DFT-LDA gives V$_8$C$_7$ (P4$_3$32, no. 212) a calculated bandgap of 0.00 eV. Measurements on V8C7 (phase not stated) find a band gap of 0 eV (metallic, no gap).